DFT results

rutile tin dioxide (No. 136), $\mathrm{Mo_{Sn}}$ defect, each chemical potential set to the energy per atom of the pure element
functional: DFT-HSE06
remark: a hybrid suits this metal reservoir poorly; not checked against measurements
defect formation energy with E$_{F}$ halfway between the VBM and CBM: -1.54 eV
equilibrium charge state for a mid-gap Fermi level: 1 e
ΔE$_{f}$(q = +2) with the Fermi energy at the VBM: -4.13 eV
ΔE$_{f}$(q = +1) with the Fermi energy at the VBM: -2.97 eV
ΔE$_{f}$(q = 0) with the Fermi energy at the VBM: -0.28 eV

zinc-blende gallium phosphide, $\mathrm{Ti_{i}}$ defect, each chemical potential set to the energy per atom of the pure element
functional: rev-vdW-DF2 with HSE06 band edges
remark: a lower state may be missing; not checked against measurements
defect formation energy with E$_{F}$ halfway between the VBM and CBM: 2.07 eV
equilibrium charge state for a mid-gap Fermi level: 1 e

Pb$_{2}$ZrTiO$_{6}$ (PZT 50/50) (No. 160), $\mathrm{S_{O}}$ defect, at the 9b lattice site, whose 1 titanium and 1 zirconium neighbours lie at a mean distance of 2.05 Å, chemical potentials fixed at their elemental values
functional: r2SCAN with HSE06 band edges
remark: not checked against measurements
defect formation energy with E$_{F}$ halfway between the VBM and CBM: 3.47 eV
equilibrium charge state for a mid-gap Fermi level: 0.00 e

2H-tungsten diselenide, $\mathrm{Ag_{W}}$ defect, each chemical potential set to the energy per atom of the pure element
functional: DFT-HSE06
remark: a lower state may be missing; a hybrid suits this metal reservoir poorly; not checked against measurements
defect formation energy with E$_{F}$ halfway between the VBM and CBM: 5.71 eV
equilibrium charge state for a mid-gap Fermi level: -1 e
ΔE$_{f}$(q = 0) with the Fermi energy at the VBM: 5.84 eV
ΔE$_{f}$(q = -1) with the Fermi energy at the VBM: 6.46 eV

4H-silicon carbide (No. 186), $\mathrm{As_{C}}$ defect, Wyckoff position 2b, coordinated by 4 Si at an average distance of 1.88 Å, chemical potentials referenced to the elemental phases (Δμ$_{i}$ = 0)
functional: r2SCAN with HSE06 band edges
remark: not converged with the cell's size; not checked against measurements
defect formation energy with E$_{F}$ halfway between the VBM and CBM: 3.17 eV
equilibrium charge state for a mid-gap Fermi level: 1 e

alpha-Al2O3 (R-3c), Mn on Al's site, with the pure elements as reservoirs
functional: r2SCAN with HSE06 band edges
remark: not checked against measurements
defect formation energy with E$_{F}$ halfway between the VBM and CBM: 3.61 eV
equilibrium charge state for a mid-gap Fermi level: 0.00 e

zinc-blende cadmium sulfide (No. 216), $\mathrm{C_{Cd}}$ defect, each chemical potential set to the energy per atom of the pure element
functional: r2SCAN with HSE06 band edges
remark: not checked against measurements
defect formation energy with E$_{F}$ halfway between the VBM and CBM: 5.72 eV
equilibrium charge state for a mid-gap Fermi level: 1 e

cubic perovskite strontium titanate, $\mathrm{W_{Ti}}$ defect, each chemical potential set to the energy per atom of the pure element
functional: rev-vdW-DF2 with HSE06 band edges
remark: not checked against measurements
defect formation energy with E$_{F}$ halfway between the VBM and CBM: 0.95 eV
equilibrium charge state for a mid-gap Fermi level: 2 e

rutile germanium dioxide (No. 136), $\mathrm{C_{Ge}}$ defect, each chemical potential set to the energy per atom of the pure element
functional: r2SCAN with HSE06 band edges
remark: not checked against measurements
defect formation energy with E$_{F}$ halfway between the VBM and CBM: 5.54 eV
equilibrium charge state for a mid-gap Fermi level: 0.00 e

ordered Hf$_{0.5}$Zr$_{0.5}$O$_{2}$ (No. 65), $\mathrm{N_{O}}$ defect, occupying the 4g lattice site, whose first shell has 1 hafnium and 2 zirconium atoms at 2.10 Å on average, with atoms taken from and returned to the pure elements
functional: DFT-HSE06
remark: not checked against measurements
defect formation energy with E$_{F}$ halfway between the VBM and CBM: 4.70 eV
equilibrium charge state for a mid-gap Fermi level: -1 e
ΔE$_{f}$(q = 0) with the Fermi energy at the VBM: 5.50 eV
ΔE$_{f}$(q = -1) with the Fermi energy at the VBM: 7.36 eV

2H-molybdenum disulfide, $\mathrm{Mg_{Mo}}$ defect, each chemical potential set to the energy per atom of the pure element
functional: DFT-HSE06
remark: a hybrid suits this metal reservoir poorly; not checked against measurements
defect formation energy with E$_{F}$ halfway between the VBM and CBM: 3.38 eV
equilibrium charge state for a mid-gap Fermi level: -1 e
ΔE$_{f}$(q = 0) with the Fermi energy at the VBM: 3.91 eV
ΔE$_{f}$(q = -1) with the Fermi energy at the VBM: 4.11 eV
ΔE$_{f}$(q = -2) with the Fermi energy at the VBM: 4.99 eV

monoclinic hafnium oxide, $\mathrm{Nb_{Hf}}$ defect, each chemical potential set to the energy per atom of the pure element
functional: r2SCAN with HSE06 band edges
remark: not checked against measurements
defect formation energy with E$_{F}$ halfway between the VBM and CBM: 2.46 eV
equilibrium charge state for a mid-gap Fermi level: 1 e

YAG (Y3Al5O12) (Ia-3d), Mg on Al's site, on the 16a site with 6 O neighbours at a mean 1.92 Å, with the pure elements as reservoirs
functional: r2SCAN with HSE06 band edges
remark: not checked against measurements
defect formation energy with E$_{F}$ halfway between the VBM and CBM: 1.92 eV
equilibrium charge state for a mid-gap Fermi level: -1 e

zinc-blende indium arsenide, $\mathrm{Gd_{In}}$ defect, each chemical potential set to the energy per atom of the pure element
functional: rev-vdW-DF2 with HSE06 band edges
remark: the guest's 4f shell is frozen; not checked against measurements
defect formation energy with E$_{F}$ halfway between the VBM and CBM: -0.90 eV
equilibrium charge state for a mid-gap Fermi level: 0.00 e

ordered Ge$_{0.25}$Si$_{0.75}$ (No. 115), $\mathrm{Te_{Ge}}$ defect, atomically ordered alloy, each species in equilibrium with its pure elemental phase
functional: rev-vdW-DF2 with HSE06 band edges
remark: not checked against measurements
defect formation energy with E$_{F}$ halfway between the VBM and CBM: 1.83 eV
equilibrium charge state for a mid-gap Fermi level: 2 e

ordered In$_{0.75}$Al$_{0.25}$As (No. 215), $\mathrm{Cr_{Al}}$ defect, atomically ordered alloy, each species in equilibrium with its pure elemental phase
functional: r2SCAN+rVV10 with HSE06 band edges
remark: not checked against measurements
defect formation energy with E$_{F}$ halfway between the VBM and CBM: 1.80 eV
equilibrium charge state for a mid-gap Fermi level: 0.00 e

zinc-blende GeSi (F-43m), Ca on Si's site, with the pure elements as reservoirs
functional: rev-vdW-DF2 with HSE06 band edges
remark: not converged with the cell's size; not checked against measurements
defect formation energy with E$_{F}$ halfway between the VBM and CBM: 1.73 eV
equilibrium charge state for a mid-gap Fermi level: -1 e

orthorhombic lead zirconate, $\mathrm{Al_{Pb}}$ defect, site 4h, CN = 8 (O), ⟨d⟩ = 2.73 Å, elemental chemical-potential references
functional: rev-vdW-DF2 with HSE06 band edges
remark: not checked against measurements
defect formation energy with E$_{F}$ halfway between the VBM and CBM: -2.43 eV
equilibrium charge state for a mid-gap Fermi level: 1 e

ordered GeSe$_{0.75}$S$_{0.25}$ (No. 2), $\mathrm{C_{Se}}$ defect, ordered alloy, Wyckoff site 2i with 3 Ge neighbors at an average distance of 2.57 Å, chemical potentials of the pure elements
functional: r2SCAN+rVV10 with HSE06 band edges
remark: not checked against measurements
defect formation energy with E$_{F}$ halfway between the VBM and CBM: 3.14 eV
equilibrium charge state for a mid-gap Fermi level: -2 e

2H-molybdenum ditelluride, $\mathrm{P_{i}}$ defect, each chemical potential set to the energy per atom of the pure element
functional: DFT-HSE06
remark: a lower state may be missing; not checked against measurements
defect formation energy with E$_{F}$ halfway between the VBM and CBM: 0.79 eV
equilibrium charge state for a mid-gap Fermi level: 1 e
ΔE$_{f}$(q = +1) with the Fermi energy at the VBM: 0.19 eV

orthorhombic Sb2Se3 (Pnma), Na on Sb's site, on the 4c site with 6 Se neighbours at a mean 2.95 Å, with the pure elements as reservoirs
functional: rev-vdW-DF2 with HSE06 band edges
remark: not checked against measurements
defect formation energy with E$_{F}$ halfway between the VBM and CBM: -1.06 eV
equilibrium charge state for a mid-gap Fermi level: -2 e

cubic BAs (F-43m), interstitial F, with the pure elements as reservoirs
functional: DFT-HSE06
remark: a lower state may be missing; not checked against measurements
defect formation energy with E$_{F}$ halfway between the VBM and CBM: 1.08 eV
equilibrium charge state for a mid-gap Fermi level: 0.00 e
ΔE$_{f}$(q = +1) with the Fermi energy at the VBM: 0.31 eV
ΔE$_{f}$(q = 0) with the Fermi energy at the VBM: 1.08 eV
ΔE$_{f}$(q = -1) with the Fermi energy at the VBM: 2.14 eV

bixbyite indium oxide, $\mathrm{Ag_{i}}$ defect, each chemical potential set to the energy per atom of the pure element
functional: DFT-HSE06
remark: a lower state may be missing; not checked against measurements
defect formation energy with E$_{F}$ halfway between the VBM and CBM: 2.40 eV
equilibrium charge state for a mid-gap Fermi level: 1 e
ΔE$_{f}$(q = +3) with the Fermi energy at the VBM: 0.33 eV
ΔE$_{f}$(q = +2) with the Fermi energy at the VBM: 0.50 eV
ΔE$_{f}$(q = +1) with the Fermi energy at the VBM: 1.10 eV

monoclinic zirconia, $\mathrm{Hf_{Zr}}$ defect, each chemical potential set to the energy per atom of the pure element
functional: DFT-HSE06
remark: a hybrid suits this metal reservoir poorly; not checked against measurements
defect formation energy with E$_{F}$ halfway between the VBM and CBM: -0.11 eV
equilibrium charge state for a mid-gap Fermi level: 0.00 e
ΔE$_{f}$(q = 0) with the Fermi energy at the VBM: -0.11 eV

rhombohedral LaAlO3 (R-3c), Sb on La's site, with the pure elements as reservoirs
functional: rev-vdW-DF2 with HSE06 band edges
remark: not checked against measurements
defect formation energy with E$_{F}$ halfway between the VBM and CBM: 7.04 eV
equilibrium charge state for a mid-gap Fermi level: 0.00 e

As2Se3 (C2/m), Na on As's site, on the 4i site with 3 Se neighbours at a mean 2.47 Å, with the pure elements as reservoirs
functional: r2SCAN+rVV10 with HSE06 band edges
remark: not converged with the cell's size; not checked against measurements
defect formation energy with E$_{F}$ halfway between the VBM and CBM: -1.67 eV
equilibrium charge state for a mid-gap Fermi level: -2 e

ZnInGaO$_{4}$ (indium gallium zinc oxide) (No. 160), $\mathrm{Au_{In}}$ defect, each chemical potential set to the energy per atom of the pure element
functional: DFT-HSE06
remark: not checked against measurements
defect formation energy with E$_{F}$ halfway between the VBM and CBM: 5.37 eV
equilibrium charge state for a mid-gap Fermi level: 0.00 e
ΔE$_{f}$(q = +2) with the Fermi energy at the VBM: 2.61 eV
ΔE$_{f}$(q = +1) with the Fermi energy at the VBM: 3.88 eV
ΔE$_{f}$(q = 0) with the Fermi energy at the VBM: 5.37 eV
ΔE$_{f}$(q = -1) with the Fermi energy at the VBM: 8.17 eV

ZnTe (zinc telluride) (No. 216), $\mathrm{F_{Te}}$ defect, each chemical potential set to the energy per atom of the pure element
functional: r2SCAN+rVV10 with HSE06 band edges
remark: not checked against measurements
defect formation energy with E$_{F}$ halfway between the VBM and CBM: -0.91 eV
equilibrium charge state for a mid-gap Fermi level: 1 e

rhombohedral bismuth telluride, $\mathrm{As_{Te}}$ defect, 6c site, nearest neighbors 3 Bi + 2 Te, mean bond length 3.36 Å, elemental reservoirs with Δμ = 0
functional: r2SCAN+rVV10 with HSE06 band edges
remark: not checked against measurements
defect formation energy with E$_{F}$ halfway between the VBM and CBM: 0.78 eV
equilibrium charge state for a mid-gap Fermi level: -1 e

ZrSiO$_{4}$ (zirconium silicate) (No. 141), $\mathrm{Ir_{Zr}}$ defect, each chemical potential set to the energy per atom of the pure element
functional: rev-vdW-DF2 with HSE06 band edges
remark: not checked against measurements
defect formation energy with E$_{F}$ halfway between the VBM and CBM: 11.77 eV
equilibrium charge state for a mid-gap Fermi level: -1 e

rutile (titanium dioxide), $\mathrm{Li_{Ti}}$ defect, each chemical potential set to the energy per atom of the pure element
functional: DFT-HSE06
remark: a hybrid suits this metal reservoir poorly; not checked against measurements
defect formation energy with E$_{F}$ halfway between the VBM and CBM: 6.23 eV
equilibrium charge state for a mid-gap Fermi level: -3 e
ΔE$_{f}$(q = -3) with the Fermi energy at the VBM: 11.34 eV

wurtzite ZnO (P63mc), interstitial Ni, with the pure elements as reservoirs
functional: r2SCAN with HSE06 band edges
remark: a lower state may be missing; not checked against measurements
defect formation energy with E$_{F}$ halfway between the VBM and CBM: 1.34 eV
equilibrium charge state for a mid-gap Fermi level: 2 e